We ran rev-vdW-DF2 on a 2-atom Ni cluster on monolayer WSe2 (unreacted with the surface) (remark: the same calculation in r2SCAN+rVV10 missed its lab check; an atom lies within the surface; the flat form isn't level) and found that its energy of the heaped or upright form less the flat-lying form is 1.01 eV.
We ran DFT-PBEsol on the Σ13 (111) twist grain boundary in fcc Rh (remark: not checked against measurements; the work of separation may be too high) and found that its work of separation is 4.18 J/m².